Computed values

Mg6SiO8 (space group Fm-3m), temperature: 300; r²SCAN; r2SCAN Boltzmann-transport lattice thermal conductivity κ$_{l}$ along the best-conducting direction at 300 K: 16.97 W m-1 K-1; mean κ$_{lat}$ at 300 K with no phonon–isotope scattering (r2SCAN phonon BTE): 17.52 W m-1 K-1; four-phonon contribution to the total scattering rate of heat-carrying phonons at 300 K (BTE, r2SCAN): 3.2 %; κ-weighted median phonon MFP (r2SCAN, BTE, 300 K): 41.8 nm; phononic thermal conductivity κ$_{ph}$ parallel to the crystallographic a axis at 300 K from the BTE at the r2SCAN level: 16.97 W m-1 K-1; κ$_{ph}$(300 K) parallel to b from the Peierls–Boltzmann equation at the r²SCAN level: 16.97 W m-1 K-1
BeGa2GeN4 (space group I-4), temperature: 300; r²SCAN; r2SCAN Boltzmann-transport lattice thermal conductivity κ$_{l}$ along the best-conducting direction at 300 K: 76.96 W m-1 K-1; mean κ$_{lat}$ at 300 K with no phonon–isotope scattering (r2SCAN phonon BTE): 85.78 W m-1 K-1; four-phonon contribution to the total scattering rate of heat-carrying phonons at 300 K (BTE, r2SCAN): 1.9 %; κ-weighted median phonon MFP (r2SCAN, BTE, 300 K): 219.0 nm; phononic thermal conductivity κ$_{ph}$ parallel to the crystallographic a axis at 300 K from the BTE at the r2SCAN level: 76.96 W m-1 K-1; κ$_{ph}$(300 K) parallel to b from the Peierls–Boltzmann equation at the r²SCAN level: 76.96 W m-1 K-1
ordered Cd$_{0.1875}$Zn$_{0.8125}$O (space group Pmm2), temperature: 300; r²SCAN; r2SCAN Boltzmann-transport lattice thermal conductivity κ$_{l}$ along the best-conducting direction at 300 K: 12.70 W m-1 K-1; mean κ$_{lat}$ at 300 K with no phonon–isotope scattering (r2SCAN phonon BTE): 9.30 W m-1 K-1; four-phonon contribution to the total scattering rate of heat-carrying phonons at 300 K (BTE, r2SCAN): 12.1 %; κ-weighted median phonon MFP (r2SCAN, BTE, 300 K): 20.1 nm; phononic thermal conductivity κ$_{ph}$ parallel to the crystallographic a axis at 300 K from the BTE at the r2SCAN level: 9.01 W m-1 K-1; κ$_{ph}$(300 K) parallel to b from the Peierls–Boltzmann equation at the r²SCAN level: 12.70 W m-1 K-1
CeNiPb (space group F$\bar{4}$3m), temperature: 300; r²SCAN; r2SCAN Boltzmann-transport lattice thermal conductivity κ$_{l}$ along the best-conducting direction at 300 K: 7.31 W m-1 K-1; mean κ$_{lat}$ at 300 K with no phonon–isotope scattering (r2SCAN phonon BTE): 7.36 W m-1 K-1; four-phonon contribution to the total scattering rate of heat-carrying phonons at 300 K (BTE, r2SCAN): 9.5 %; κ-weighted median phonon MFP (r2SCAN, BTE, 300 K): 36.0 nm; phononic thermal conductivity κ$_{ph}$ parallel to the crystallographic a axis at 300 K from the BTE at the r2SCAN level: 7.31 W m-1 K-1; κ$_{ph}$(300 K) parallel to b from the Peierls–Boltzmann equation at the r²SCAN level: 7.31 W m-1 K-1
RbBeP (space group Pnma), temperature: 300; r²SCAN+rVV10; r2SCAN Boltzmann-transport lattice thermal conductivity κ$_{l}$ along the best-conducting direction at 300 K: 9.55 W m-1 K-1; mean κ$_{lat}$ at 300 K with no phonon–isotope scattering (r2SCAN phonon BTE): 3.87 W m-1 K-1; four-phonon contribution to the total scattering rate of heat-carrying phonons at 300 K (BTE, r2SCAN): 17.0 %; κ-weighted median phonon MFP (r2SCAN, BTE, 300 K): 10.1 nm; phononic thermal conductivity κ$_{ph}$ parallel to the crystallographic a axis at 300 K from the BTE at the r2SCAN level: 0.99 W m-1 K-1; κ$_{ph}$(300 K) parallel to b from the Peierls–Boltzmann equation at the r²SCAN level: 9.55 W m-1 K-1
CdBe$_{4}$Te$_{5}$ (space group I$\bar{4}$), temperature: 300; r²SCAN+rVV10; r2SCAN Boltzmann-transport lattice thermal conductivity κ$_{l}$ along the best-conducting direction at 300 K: 11.74 W m-1 K-1; mean κ$_{lat}$ at 300 K with no phonon–isotope scattering (r2SCAN phonon BTE): 12.45 W m-1 K-1; four-phonon contribution to the total scattering rate of heat-carrying phonons at 300 K (BTE, r2SCAN): 6.9 %; κ-weighted median phonon MFP (r2SCAN, BTE, 300 K): 185.5 nm; phononic thermal conductivity κ$_{ph}$ parallel to the crystallographic a axis at 300 K from the BTE at the r2SCAN level: 11.74 W m-1 K-1; κ$_{ph}$(300 K) parallel to b from the Peierls–Boltzmann equation at the r²SCAN level: 11.74 W m-1 K-1
MgZn3S4 (space group P-43m), temperature: 300; r²SCAN+rVV10; r2SCAN Boltzmann-transport lattice thermal conductivity κ$_{l}$ along the best-conducting direction at 300 K: 20.84 W m-1 K-1; mean κ$_{lat}$ at 300 K with no phonon–isotope scattering (r2SCAN phonon BTE): 21.81 W m-1 K-1; four-phonon contribution to the total scattering rate of heat-carrying phonons at 300 K (BTE, r2SCAN): 13.9 %; κ-weighted median phonon MFP (r2SCAN, BTE, 300 K): 284.2 nm; phononic thermal conductivity κ$_{ph}$ parallel to the crystallographic a axis at 300 K from the BTE at the r2SCAN level: 20.84 W m-1 K-1; κ$_{ph}$(300 K) parallel to b from the Peierls–Boltzmann equation at the r²SCAN level: 20.84 W m-1 K-1
TiAuGa (space group R3m), temperature: 300; r²SCAN; r2SCAN Boltzmann-transport lattice thermal conductivity κ$_{l}$ along the best-conducting direction at 300 K: 11.42 W m-1 K-1; mean κ$_{lat}$ at 300 K with no phonon–isotope scattering (r2SCAN phonon BTE): 9.58 W m-1 K-1; four-phonon contribution to the total scattering rate of heat-carrying phonons at 300 K (BTE, r2SCAN): 5.3 %; κ-weighted median phonon MFP (r2SCAN, BTE, 300 K): 309.3 nm; phononic thermal conductivity κ$_{ph}$ parallel to the crystallographic a axis at 300 K from the BTE at the r2SCAN level: 8.62 W m-1 K-1; κ$_{ph}$(300 K) parallel to b from the Peierls–Boltzmann equation at the r²SCAN level: 8.62 W m-1 K-1
LaBiTh$_{2}$O$_{4}$ (space group P4/nmm), temperature: 300; r²SCAN; r2SCAN Boltzmann-transport lattice thermal conductivity κ$_{l}$ along the best-conducting direction at 300 K: 7.93 W m-1 K-1; mean κ$_{lat}$ at 300 K with no phonon–isotope scattering (r2SCAN phonon BTE): 6.10 W m-1 K-1; four-phonon contribution to the total scattering rate of heat-carrying phonons at 300 K (BTE, r2SCAN): 5.0 %; κ-weighted median phonon MFP (r2SCAN, BTE, 300 K): 22.0 nm; phononic thermal conductivity κ$_{ph}$ parallel to the crystallographic a axis at 300 K from the BTE at the r2SCAN level: 7.93 W m-1 K-1; κ$_{ph}$(300 K) parallel to b from the Peierls–Boltzmann equation at the r²SCAN level: 7.93 W m-1 K-1
AlVO4 (space group Cmcm), temperature: 300; r²SCAN; r2SCAN Boltzmann-transport lattice thermal conductivity κ$_{l}$ along the best-conducting direction at 300 K: 25.51 W m-1 K-1; mean κ$_{lat}$ at 300 K with no phonon–isotope scattering (r2SCAN phonon BTE): 22.38 W m-1 K-1; four-phonon contribution to the total scattering rate of heat-carrying phonons at 300 K (BTE, r2SCAN): 3.2 %; κ-weighted median phonon MFP (r2SCAN, BTE, 300 K): 46.1 nm; phononic thermal conductivity κ$_{ph}$ parallel to the crystallographic a axis at 300 K from the BTE at the r2SCAN level: 25.51 W m-1 K-1; κ$_{ph}$(300 K) parallel to b from the Peierls–Boltzmann equation at the r²SCAN level: 21.70 W m-1 K-1
hexagonal Y$_{2}$O$_{2}$S, temperature: 300, grain: 20; r²SCAN; r2SCAN Boltzmann-transport lattice thermal conductivity κ$_{l}$ along the best-conducting direction at 300 K: 17.51 W m-1 K-1; mean κ$_{lat}$ at 300 K with no phonon–isotope scattering (r2SCAN phonon BTE): 15.91 W m-1 K-1; four-phonon contribution to the total scattering rate of heat-carrying phonons at 300 K (BTE, r2SCAN): 3.5 %; κ-weighted median phonon MFP (r2SCAN, BTE, 300 K): 57.4 nm; phononic thermal conductivity κ$_{ph}$ parallel to the crystallographic a axis at 300 K from the BTE at the r2SCAN level: 17.51 W m-1 K-1; κ$_{ph}$(300 K) parallel to b from the Peierls–Boltzmann equation at the r²SCAN level: 17.51 W m-1 K-1
GaGe$_{2}$Si$_{4}$As (space group I$\bar{4}$), temperature: 300; r²SCAN; r2SCAN Boltzmann-transport lattice thermal conductivity κ$_{l}$ along the best-conducting direction at 300 K: 86.31 W m-1 K-1; mean κ$_{lat}$ at 300 K with no phonon–isotope scattering (r2SCAN phonon BTE): 99.54 W m-1 K-1; four-phonon contribution to the total scattering rate of heat-carrying phonons at 300 K (BTE, r2SCAN): 10.4 %; κ-weighted median phonon MFP (r2SCAN, BTE, 300 K): 505.6 nm; phononic thermal conductivity κ$_{ph}$ parallel to the crystallographic a axis at 300 K from the BTE at the r2SCAN level: 86.31 W m-1 K-1; κ$_{ph}$(300 K) parallel to b from the Peierls–Boltzmann equation at the r²SCAN level: 86.31 W m-1 K-1
ThCu$_{2}$P$_{2}$ (space group P$\bar{3}$m1), temperature: 300, grain: 50; r²SCAN+rVV10; r2SCAN Boltzmann-transport lattice thermal conductivity κ$_{l}$ along the best-conducting direction at 300 K: 12.08 W m-1 K-1; mean κ$_{lat}$ at 300 K with no phonon–isotope scattering (r2SCAN phonon BTE): 10.05 W m-1 K-1; four-phonon contribution to the total scattering rate of heat-carrying phonons at 300 K (BTE, r2SCAN): 33.2 %; κ-weighted median phonon MFP (r2SCAN, BTE, 300 K): 45.9 nm; phononic thermal conductivity κ$_{ph}$ parallel to the crystallographic a axis at 300 K from the BTE at the r2SCAN level: 12.08 W m-1 K-1; κ$_{ph}$(300 K) parallel to b from the Peierls–Boltzmann equation at the r²SCAN level: 12.08 W m-1 K-1
ZnPt$_{2}$O$_{5}$ (space group Pmn2$_{1}$); r²SCAN; r2SCAN Boltzmann-transport lattice thermal conductivity κ$_{l}$ along the best-conducting direction at 300 K: 60.08 W m-1 K-1
GeSbTe$_{3}$ (space group P$\bar{3}$1m); r²SCAN+rVV10; r2SCAN Boltzmann-transport lattice thermal conductivity κ$_{l}$ along the best-conducting direction at 300 K: 2.17 W m-1 K-1
Sr4Dy4AgCu2AuTe6Se6 (space group Pm), temperature: 300; r²SCAN+rVV10; r2SCAN Boltzmann-transport lattice thermal conductivity κ$_{l}$ along the best-conducting direction at 300 K: 0.94 W m-1 K-1; mean κ$_{lat}$ at 300 K with no phonon–isotope scattering (r2SCAN phonon BTE): 0.70 W m-1 K-1; four-phonon contribution to the total scattering rate of heat-carrying phonons at 300 K (BTE, r2SCAN): 13.0 %; κ-weighted median phonon MFP (r2SCAN, BTE, 300 K): 6.7 nm; phononic thermal conductivity κ$_{ph}$ parallel to the crystallographic a axis at 300 K from the BTE at the r2SCAN level: 0.61 W m-1 K-1; κ$_{ph}$(300 K) parallel to b from the Peierls–Boltzmann equation at the r²SCAN level: 0.94 W m-1 K-1